First-principles data

CoPd2 in C2/m, spins ferromagnetic by DFT-PBEsol => volume 13.4 Å³ per atom
Ba2CoNiSb2 in P-6m2 by PBEsol+SOC => net moment 0.25 μB per atom
Cs4HClBr2 in P2/m by DFT-PBEsol => static permittivity 7.2
Pb2Cd2SnSe5 in C2/m by DFT (r2SCAN) => volume 26.4 Å³ per atom
Ta2MoO8 in Cmm2, +2.4% biaxial strain in the (100) plane by DFT-PBEsol => hole mass (harmonic mean over directions) 2.577 m_e, energy relative to the unstrained cell 17.69 meV/atom, mean in-plane stress, positive in tension 8.072 GPa
NbGeC2 in P3m1, +1% biaxial strain in the (0001) plane by DFT (r2SCAN) => lattice constant a 3.336 Å, lattice constant c 22.14 Å, density 5.899 g/cm³, mean distance to the nearest neighbour 2.030 Å, shortest distance from C to its first shell of neighbours 2.003 Å, longest distance from C to its first shell of neighbours 2.172 Å
ordered Hf0.75Zr0.25O2 in R-3m, at 15 GPa by MACE-MPA-0+D3(BJ) (machine-learned potential) => volume 10.3 Å³ per atom
SnGe4C in Cm, -1.5% uniaxial strain along [001], other dimensions held by DFT (r2SCAN) => mean distance to the nearest neighbour 2.198 Å, shortest distance from C to its first shell of neighbours 1.984 Å, longest distance from C to its first shell of neighbours 2.202 Å